| Crystal | Symmetry | System | Theory | Result |
|---|---|---|---|---|
| hexagonal V$_{2}$InC | P6$_{3}$/mmc, no. 194 | (0001) biaxial strain, ε = +3% | LDA | DOS within ~0.2 eV of E$_{F}$ 0.825 states/eV per atom |
| monoclinic SnCl$_{4}$ | P2/c, no. 13 | - | vdW-DF-cx | theoretical lowest direct bandgap 1.969 eV |
| monoclinic Mg$_{4}$CuBi$_{2}$Sb$_{3}$ | Pm, no. 6 | - | PET-OMAD-S (machine-learned potential) | V/N 29 Å³/atom |
| trigonal CdGa$_{2}$SiO$_{6}$ | P$\bar{3}$m1, no. 164 | - | PBE+D3(BJ) | crystallographic density D$_{x}$ 5.418 g/cm^3; nearest-neighbor distance averaged over all atoms 1.895 Å; lattice constant a 3.020 Å; c 14.59 Å; average distance from the Si site to its 6 nearest neighbors 1.927 Å |